When the initial uptake of GaCl3 after the inhibitor (dimethylamino)trimethylsilane (100 Pa; a layer with a one-molecule gap in each cell wherever it stays) on bare molybdenum(110) versus amorphous Al2O3, OH coverage 7.2 nm⁻² (gas-phase precursor at a pressure of 10 Pa) is calculated with transition-state theory on optB88-vdW//r2SCAN+rVV10 (no better than guessing on published processes) (remark: r2SCAN+rVV10 missed its lab check on sticking probabilities; first steps on ideal surfaces, not a film's selectivity; one patch of a glass that a learned potential made; the slab has a lower form; this approach missed its lab check on selectivity; uptake on Mo(110) may be too high), the log10(R_Mo(110)/R_Al2O3) for uptake at 150 °C is 0.0.